Simulation summary

compound, method, remark, calculated insulator gap [eV]
a-B0.8Mg0.2O1.4 on top of GaN, dielectric-dependent PBE0, a learned potential made the glass, 8.942
amorphous Ta0.6Ba0.4O1.9 on GaN, dielectric-dependent PBE0, a learned potential made the glass, 6.416
amorphous Zr0.9Ta0.1O2.05 on AlGaAs2, dielectric-dependent PBE0, a learned potential made the glass; this method failed its lab check, 5.442
a-Al0.6Zn0.4O1.3 on top of 4H-SiC, dielectric-dependent PBE0, a learned potential made the glass, 5.665
amorphous Mg0.6Hf0.4O1.4 on Si3Ge, dielectric-dependent PBE0, a learned potential made the glass; this method failed its lab check, 6.215
amorphous Zr0.9Mg0.1O1.9 on 4H-SiC, dielectric-dependent PBE0, a learned potential made the glass, 5.520
a-Hf0.6B0.4O1.8 on top of GaN, dielectric-dependent PBE0, a learned potential made the glass, 7.011
a-Mg0.6Al0.4O1.2 on top of 1L-MoS2, dielectric-dependent PBE0, a learned potential made the glass; this method failed its lab check, 6.399
amorphous Hf0.8Y0.2O1.16N0.5 on monolayer WS2, dielectric-dependent PBE0, a learned potential made the glass; this method failed its lab check, 4.269
amorphous La0.7Lu0.3O1.09N0.27 on 4H-SiC, dielectric-dependent PBE0, a learned potential made the glass, 3.499
a-Hf0.9Sc0.1O1.95 on top of Si, dielectric-dependent PBE0, a learned potential made the glass; this method failed its lab check, 6.061
a-Al0.8Hf0.2O1.6 on top of Si, dielectric-dependent PBE0, a learned potential made the glass; this method failed its lab check, 7.077
a-Sc0.8B0.2O1.5 on top of 4H-SiC, dielectric-dependent PBE0, a learned potential made the glass, 6.431
a-Hf0.8Si0.2O2 on top of Ge, dielectric-dependent PBE0, a learned potential made the glass; this method failed its lab check, 6.598
a-Si0.9Mg0.1O1.9 on top of InSb, dielectric-dependent PBE0, a learned potential made the glass; this method failed its lab check, 8.869
a-Si2Tb2O7 on top of 1L-WSe2, dielectric-dependent PBE0, a learned potential made the glass; this method failed its lab check; 4f levels left out, 7.243